Simulation summary

crystal & space group & system & theory & remark & result \\
\hline
quartz (silica) & P3221, No. 154 & Au_i defect, charge 0, spin 1/2, about C1 symmetry, nucleus: O with 2 Si at 1.62 to 1.63 Å, 3.07 Å from the atom with the most spin & PBEsol on HSE06 geometries & this charge is never the stable one & isotropic ¹⁷O hyperfine coupling a -14.0 MHz; axial ¹⁷O hyperfine coupling b (A∥ = a + 2b) -1.44 MHz; quadrupole coupling eQVzz/h of ¹⁷O -5.18 MHz; net spin on the atom (in its Voronoi cell) 0.018 electrons \\
monoclinic HfO2 & P21/c & interstitial B, charge +2, spin 1/2, about C1 symmetry, nucleus: O with 4 Hf at 2.08 to 2.27 Å, 2.43 Å from the atom with the most spin & r²SCAN on HSE06 geometries & this charge is never the stable one; in a test radical the isotropic part was over 25% off the all-electron value & isotropic ¹⁷O hyperfine coupling a -38.9 MHz; axial ¹⁷O hyperfine coupling b (A∥ = a + 2b) -7.55 MHz \\